F⁻ + FeF(CO)3⁺ ion-pair channel of gas-phase FeF2(CO)3 under electron impact | ωB97M-V//ωB97X-D3(BJ) (remark: not checked against measurements) | Eth (thermochemical, 0 K): 8.26 eV
P21/c monoclinic phase of Hf0.5Zr0.5O2 with Ga dopants at 6.25% of cation sites and charge-neutralizing O vacancies at 1.56% of sites, epitaxial constraint: polar phase (001), biaxial strain -2%, orientation of lowest energy for this phase, 1 SQS, Hf15Zr15Ga2O63 | DFT (r2SCAN) (remark: not checked against measurements) | smallest pseudocubic lattice constant: 4.937 Å | pseudocubic lattice parameter bpc, with apc ≤ bpc ≤ cpc: 5.158 Å | maximum pseudocubic lattice parameter: 5.372 Å
C54 titanium disilicide, substitutional Ga impurity at the Si site | RPBE (remark: not checked against measurements) | lowest eigenvalue of the elastic dipole tensor (positive for lattice expansion): 2.6 eV | middle principal value of the elastic dipole tensor Pij (positive = expands the crystal): 3.5 eV | elastic dipole tensor, max. principal value (> 0 for expansion): 4.5 eV
the aqueous cleavage of the Ga-N bond of [Ga(OH)3-NH2]⁻ (a cluster model of GaN in an alkali) by HF2⁻, 3 further explicit waters, etchant at 1 mol/L, a path on which the metal first binds the new group | PBE0-D3(BJ)/SMD//B3LYP-D4 (remark: this method missed its lab check; continuum solvation is poor at so high a charge; the metal has fewer neighbors than in many solids, so may react far more easily than its film; the metal may hold too few waters; ωB97M-V's barriers on metals are below measured ones) | overall free-energy barrier ΔG‡ (25 °C, largest climb from the reactants or any earlier minimum): 17.5 kJ/mol | log10 k (Eyring, per bond, k in s⁻¹, 25 °C, 1 M etchant): 9.7
4H-SiC [P63mc], vacancy of C, on the quasi-cubic site of C, net spin 1 μB at charge +1 and 0 μB at charge 0, in a metastable form at charge 0 | DD-r²SCAN + one-dimensional multiphonon theory with HSE06 coupling (remark: a lower electronic state was found; from an extrapolated curve; other routes probably dominate; such values missed their lab check badly, and real capture can be far faster) | electron trapping cross-section at 300 K, direct multiphonon mechanism, trap charge +1 before capture: 1.7e-18 cm²
outward hopping of H at the Al termination of Al3Ti(110), hydrogen at 1.4 atoms/nm², resurfacing from the most favorable site at most 2.15 Å deep to the most favorable surface site | r²SCAN+rVV10 on rescaled rev-vdW-DF2 geometries (remark: not checked against measurements) | overall ΔE‡ (no ZPE correction): 0.26 eV
ZB gallium arsenide, Ga vacancy defect adjacent to H at an interstitial site, charge -1, spin 1/2, about Cs symmetry, nucleus: As with 4 Ga at 2.45 to 2.47 Å, 4.14 Å from the atom with the most spin, mean of 2 alike | DD-PBE0 on HSE06 geometries (remark: probably depends on the cell's size; rough, as it's sensitive to the k-mesh) | ⁷⁵As nuclear quadrupole coupling constant: -5.20 MHz
an isolated pair of neutral Xe and Bi atoms, lowest electronic state found, relative to the separate atoms | scalar-relativistic Hartree-Fock (remark: not checked against measurements; lacks spin-orbit coupling, which matters here) | energy relative to the separated atoms at R = 3.25 Å: 0.735 eV | energy relative to the separated atoms at R = 3.5 Å: 0.398 eV | energy relative to the separated atoms at R = 3.75 Å: 0.214 eV | energy relative to the separated atoms at R = 4 Å: 0.114 eV
an interstitial O2 molecule in amorphous In-Ga-Zn oxide (In:Ga:Zn = 3:1:2), at a site beside a void where it rests at charge 0 as a triplet O2 molecule, with O bonded to no metal, and O bonded to no metal, Fermi level at the conduction band minimum, against O2 gas | DD-PBE0 (remark: a learned potential made the glass; not checked against measurements, and a related check on crystals missed; without dispersion; one site in one model) | defect formation energy E^f[X^q] for q = 0: 1.70 eV
amorphous In-Ga-Zn-O (In:Ga:Zn = 1:2:1), O atom (bonded to 1 In and 2 Ga; 3.89 Å from the defect) at interstitial H (charge -1; as H on metal; nearest metals Zn at 1.8 Å, In at 1.9 Å, Zn at 2.8 Å, Ga at 3.0 Å and Zn at 3.2 Å) | DFT (r2SCAN) (remark: such values missed their lab check; a learned potential made the glass; usually not the lowest form at this charge; includes a lasting rearrangement of the glass) | ¹⁷O C_Q: 5.47 MHz | asymmetry ηQ of the quadrupole coupling tensor: 0.75
hydroxyl-covered (0001) face of alpha-Al2O3 with 15.3 bridged OH groups/nm², band of the O-H stretch of hydrogen-bonded OH bonded to two Al (one mode per cell) at the reacting site before the step O-H* + SiMe3Cl → O-SiMe3* + HCl, simulation cell of 1.4 nm² | rev-vdW-DF2 | mean length of the bonds involved in the stretch: 0.986 Å
ligand substitution [In(H2O)6]³⁺ + C2H3O3⁻ → [In(C2H3O3)(H2O)4]²⁺ + 2 H2O in water, ligand, in any protonation state: glycolate | r²SCAN-D4/SMD//B3LYP-D4 with no outer waters (remark: the same calculation in ωB97M-V/SMD missed its lab check; the method's mean absolute error on like measurements is 8.8 log units) | log10 of the complex formation constant at 25 °C: 9.8
monoclinic gallium(III) oxide, substitutional Co impurity at the Ga site, octahedral Ga site, neutral charge state | DFT (r2SCAN) | shortest Co–O interatomic distance: 1.92 Å | Co–O stretching force constant for the nearest O atom: 7.1 eV/Å² | cobalt–oxygen separation for the 2nd through 4th closest neighboring oxygen atoms: 1.93 Å | bond-stretching force constant between cobalt and each of its 2nd to 4th closest oxygen atoms: 6.3 eV/Å² | cobalt–oxygen separation for the 5th to 6th closest neighbouring oxygen atoms: 1.98 Å | radial spring constant between cobalt and the 5th to 6th closest oxygen atoms: 3.9 eV/Å²
copper at the coincidence-lattice interface of iridium (111) with the tantalum-terminated (0001) face of WC-type TaN, areal solute density 1/1.02 nm⁻², commensurate 16:13 surface cells, θ = 13.9°, ε(TaN) = 2.7%, 2.7% | DFT (r2SCAN) (remark: this method missed its lab check; an idealized interface, with no sites tried inside the TaN; the host has moments that may be an artifact; the conductor would break within itself first) | effect of solute on work of separation, per solute atom, Rice-Wang (positive = cohesion-enhancing, negative = embrittling), Ir-side fracture surface carrying the solute: -0.14 eV | W_sep(segregated) − W_sep(clean), solute on the Ir free surface: -0.02 J/m^2
Mo(110), with half a layer of O in threefold hollows (2×1), N atom (bonded to 3 H, and to Mo of the surface) of intact adsorbed NH3, coverage 0.89 per nm² | r²SCAN on r²SCAN+rVV10 geometries | atoms-in-molecules (AIM) charge on N in the ground state: -1.25 e | Bader charge on core-ionised N, counting the hole's positive charge: -1.36 e | extra electrons in the adsorbate's Bader volumes with the core hole relative to the ground state (overestimate of charge transfer): 0.34
clean (100)-oriented TiN surface, bis(ethylcyclopentadienyl)ruthenium adsorbed on a full inhibitor layer of acetic acid (bound by AcOH → C2H3O2* + ½ H2; 5.6 per nm²), less one molecule per cell,, cell footprint 1.78 nm², gas pressure set to 10 Pa | transition-state theory on optB88-vdW//r²SCAN+rVV10 (remark: not checked against measurements; its electronic state is in doubt; with estimated vibrations) | common logarithm of the fraction of sites occupied by the intact molecule at equilibrium at 250 °C, disregarding reactions: -1.0